{"formula": "amorphous SiOₓ with x = 1.75 (modelled as Si40O70)", "case": "one H2O molecule", "xc": "transition-state theory on r2SCAN+rVV10", "remark": "not checked against measurements; the glass is a bond-switching model; uncertain by an order of magnitude or more; a real film may be far more permeable", "lg P at 200 °C (permeability P in mol/(m·s·Pa), dilute permeant, median over 5 cells)": -19.2, "lg P at 400 °C (permeability P in mol/(m·s·Pa), dilute permeant, median over 5 cells)": -18.0, "lg P at 900 °C (permeability P in mol/(m·s·Pa), dilute permeant, median over 5 cells)": -16.7}
{"formula": "gas-phase AlCl₂(NC₄H₈) fragmentation yielding AlCl₂ and NC₄H₈", "case": "ligand: pyrrolidino", "xc": "CCSD(T)//ωB97X-D3(BJ)", "remark": "not checked against measurements", "bond dissociation energy at 0 K [eV]": 4.05}